DFT results

Hf-site W (W_Hf) in monoclinic HfO2 (total magnetic moment 2 μB for q = 0 and 3 μB for q = -1) was studied in hybrid DFT (HSE06) (remark: the host also self-traps holes; from an extrapolated curve; such barriers missed their lab check, and real ones can be far lower), where its activation barrier for capture of a hole at charge -1, Marcus model equals 2.23 eV.